According to r2SCAN, an O atom (bonded to 1 In and 3 Zn; 3.88 Å from the defect) at interstitial H (charge -1; as a hydroxyl; nearest metals In at 2.5 Å, In at 2.5 Å, Zn at 2.5 Å, In at 2.6 Å and In at 2.7 Å) in amorphous oxide with a metal composition of In:Ga:Zn = 5:1:3 (remark: not checked against measurements; a learned potential made the glass; it may ionize in a larger cell; metals trap two of the electrons, and in HSE06 such forms are almost never as stable as charge +1; includes a lasting rearrangement of the glass; without the cell's charged background, about 0.2 eV higher per unit of positive charge; with the core hole its sign may differ) has an initial-state O 1s binding energy relative to the average for oxygen in the defect-free film of 0.04 eV and a defect-induced initial-state shift in the O 1s binding energy of the same atom of 0.20 eV.
According to optB88-vdW//rev-vdW-DF2, CHCCHCC on Al/Co-terminated CoAl(110) with 6.6 preadsorbed O atoms/nm² (periodic surface cell of 0.91 square nanometres) (remark: the same calculation in rev-vdW-DF2 missed its lab check on clean surfaces; the layer rearranges into a higher form than its reference, and a lower one may exist) has a formation energy relative to CH₄(g) and H₂(g) of 7.00 eV and an E_ads − E_ads(clean surface), positive if weaker of 0.90 eV.